Calculations on tetragonal ordered Ba0.75Ca0.25B6 (P4/mmm) with r2SCAN yield a V/N of 10.9 Å3/atom.

With r2SCAN, we obtain for orthorhombic Al4 Cu1 Mg1 (Cmcm) a L* (CIELAB colour) of 88, a CIELAB a* of -1, a yellowness (b*) of -4 and a C* of 4.

With r2SCAN, we obtain for monoclinic Ga1 Pt5 Ti6 (C2/m) an unscreened plasma frequency of 3.20 eV, a root-mean-square Fermi velocity of 3.21 ×10⁵ m/s, an interconnect figure of merit ρλ of 17.0 ×10⁻¹⁶ Ω m², a minimum unscreened plasma frequency of 2.65 eV, an ω_p,max of 3.59 eV and a ρ × λ (best axis) of 13.9 ×10⁻¹⁶ Ω m².

With r2SCAN, we obtain for Li4ZnSeO6 (C2) a 3d-projected electron count per Zn site in the occupied bands of 9.9, a DOS-weighted average of E − E_VBM over occupied Zn 3d states of -4.25 eV, a 4p-projected electron count per Se site in the occupied bands of 1.4, a DOS-weighted average of E − E_VBM over occupied Se 4p states of -6.42 eV, a 2p-projected electron count per O site in the occupied bands of 5.1 and a DOS-weighted average of E − E_VBM over occupied O 2p states of -2.70 eV.